Calculated properties

Formula, Case, Functional, Remark, "Impurity segregation energy from substitutional solution in bulk molybdenum, energetically most favourable site (negative if bound) [eV]"
bcc Mo bicrystal with Ar at its Σ3 (110) twist boundary, 1 solute atom per 0.84 nm², DFT-PBEsol, the same calculation in r2SCAN missed its lab check, -0.48